First-principles data

[r2SCAN+rVV10] a-SiN:H with 20 at.% H (Si₄₄N₆₂H₂₆ model), one NH3 molecule, lowest-energy interstitial site of one cell, centre 0.93 Å from the nearest pristine host atom, shortest contact with the host N···H 1.89 Å, static configuration (remark: the glass is a bond-switching model; for the intact gas, which may also react with the glass; counted from a lower form of the glass): harmonic wavenumber of the guest with the glass held still (highest mode) = 3490 cm-1, harmonic wavenumber of the guest with the glass held still (2nd highest mode) = 3480 cm-1, harmonic wavenumber of the guest with the glass held still (3rd highest mode) = 3380 cm-1, harmonic wavenumber of the guest with the glass held still (4th highest mode) = 1650 cm-1, harmonic wavenumber of the guest with the glass held still (5th highest mode) = 1630 cm-1, harmonic wavenumber of the guest with the glass held still (6th highest mode) = 1180 cm-1
[transition-state theory on optB88-vdW//r2SCAN+rVV10] bare Cu(111), reaction Hf(NMe2)4 → Hf(NMe2)3* + NMe2* (Hf(NMe2)4 = tetrakis(dimethylamido)hafnium) at a full inhibitor layer of ethanethiol (bound by EtSH → C2H5S* + ½ H2; 6.1 per nm²), less one molecule per cell,, 1.48 nm² cell, gas at 10 Pa (remark: not checked against measurements; from a constrained structure, not a true saddle; the final products' energy is unknown; with estimated vibrations): log10 of the net rate per site in s⁻¹, ignoring competing reactions (150 °C) = -28.2, log10 of the net rate per site in s⁻¹, ignoring competing reactions (250 °C) = -23.8, log10 of the net rate per site in s⁻¹, ignoring competing reactions (350 °C) = -20.9
[PBEsol on r2SCAN geometries] cadmium telluride (space group F4̄3m, no. 216), coherent twin interface on the (111) plane, rotational twin, in-plane biaxial tension, ε = +2% (remark: not checked against measurements): fault energy = 7.1 mJ/m²
[DD-RSH-CAM] ordered Sc₀.₁₂₅Al₀.₈₇₅N (space group Cm, no. 8), Siᵢ, ordered phase of the alloy (remark: this charge state isn't settled): distance from the Si atom to its nearest neighbour, N (charge +2) = 1.71 Å, distance from the Si atom to its nearest neighbour, N (charge -1) = 1.72 Å, distance from the Si atom to its nearest neighbour, N (charge -2) = 1.81 Å
[ωB97M-V//ωB97X-D3(BJ)] removal of one neutral sulfur atom from gaseous MoS₂⁻ to leave MoS⁻ (remark: not checked against measurements): dissociation energy at 0 K = 5.61 eV
[rev-vdW-DF2] Sb substituting for one Si atom at a depth of 1.5 Å in Si-terminated CoSi₂(111) (remark: this method missed its lab check on pure metals; the thin clean slab is slightly more stable with its upper planes slid; metastable, as the impurity lies lower away from the site): substitution energy (Sb taken from gaseous SbH3 minus 3/2 H2, Si returned to solid Si) = 0.21 eV, segregation energy (from the like site 6.1 Å deep, negative if this site is favored) = -0.03 eV
[r2SCAN with semicore states] amorphous ternary oxide containing gallium and zinc in a mole ratio of 1 to 1, Zn atom (bonded to 4 O at 1.92 to 2.02 Å), quenched, defect-free, sample ID 2 (remark: such values missed their lab check; a learned potential made the glass): quadrupole coupling C_Q of ⁶⁷Zn = -12.1 MHz
[transition-state theory on optB88-vdW//r2SCAN+rVV10] a-Si₃N₄ with 4.3 NH₂/nm² and 4.3 NH/nm², reaction N-H* + HfCl4 → N-HfCl3* + HCl at a full inhibitor layer of benzotriazole (bound by benzotriazole + NH2* → C6H4N3* + NH3; 3.4 per nm²), 1.16 nm² surface unit cell, gas-phase pressure of 10 Pa (remark: not checked against measurements; from a constrained structure, not a true saddle; its edge-sharing tetrahedra may be unusually reactive; one patch of a glass that a learned potential made; the slab has a lower form; with estimated vibrations): log10 of the rate constant of the reaction from the adsorbed state in s⁻¹ (250 °C) = -7.2